Calculated properties

Task: estimate the r2SCAN+SOC result for Hf3NbAl2 in C2/m.
Answer: density of states within about 0.4 eV of the Fermi energy 0.758 states/eV per atom

Q: What does PBEsol+SOC give for AlB2-type ZrB2 in P6/mmm?
A: The density of states within about 0.4 eV of the Fermi energy is 0.105 states/eV per atom.

Q: What does HSE06 give for GaW2C in Cm?
A: The density of states within about 0.4 eV of the Fermi energy is 0.432 states/eV per atom.

Task: estimate the vdW-DF2 result for Rh10RuFe in C2/m (remark: not the ground state).
Answer: density of states within about 0.4 eV of the Fermi energy 1.518 states/eV per atom, degree of spin polarisation around EF 7.01 % and maximum atom-resolved spin moment 2.965 μ_B